First-principles data

Crystal	System	Theory	Remark	Result
amorphous In-Zn oxide (In:Zn = 2:1)	In atom (bonded to 6 O at 2.10 to 2.35 Å), defect-free, quenched sample 7	HSE06 on r2SCAN geometries	such values missed their lab check, which had only other elements; a learned potential made the glass	¹¹⁵In nuclear quadrupole coupling constant (C_Q) -260 MHz
non-crystalline In-Zn oxide of metal composition In:Zn = 5:1	In atom (bonded to 6 O and 1 H; to 6 O without the defect; 2.14 Å from the defect) at interstitial H (charge -1; as H on metal; nearest metals In at 1.8 Å, In at 1.9 Å, In at 2.1 Å, Zn at 3.1 Å and In at 3.4 Å)	LAK on r2SCAN geometries	such values missed their lab check, which had only other elements; a learned potential made the glass; the structure isn't a minimum in HSE06; usually not the lowest form at this charge	¹¹⁵In nuclear quadrupole coupling constant (C_Q) 168 MHz
non-crystalline In-Ga oxide of metal composition In:Ga = 2:1	In atom (with a share of the trapped electrons; neighbours O at 2.14, 2.15, 2.24, 2.37 and 2.50 Å; nearest metal In at 2.77 Å; 2.98 Å from the defect) at interstitial H (charge -1; as a hydroxyl; nearest metals Ga at 2.4 Å, In at 2.7 Å, In at 2.8 Å, Ga at 2.8 Å and In at 3.0 Å)	HSE06 on r2SCAN geometries	such values missed their lab check, which had only other elements; a learned potential made the glass; it may ionize in a larger cell; metals trap two of the electrons, and in HSE06 such forms are almost never as stable as charge +1	¹¹⁵In nuclear quadrupole coupling constant (C_Q) -233 MHz; electric-field-gradient (EFG) asymmetry η 0.17